Formula; Case; Theory; Remark; ΔH_rxn(298 K) [eV]
reaction MoOF4(g) + 19/9 CH3CH(CH3)OH(g) → Mo(s) + 2 CH3C(CH3)O(g) + 1/3 CO2(g) + 4/9 H2O(g) + 4 HF(g); -; ωB97M(2) with measured sublimation enthalpies; the same calculation in ωB97M-V missed its lab check; 1.74
reaction Rh(EtCp)(chd)(g) + 26 H2O(g) → Rh(s) + 13 CO2(g) + 69/2 H2(g); chd: 1,3-cyclohexadiene; CCSD(T) with measured sublimation enthalpies; -; 11.09
reaction RuCp2(g) + 15 H2(g) → Ru(s) + 10 CH4(g); -; ωB97M-V with measured sublimation enthalpies; this method missed its lab check; -10.88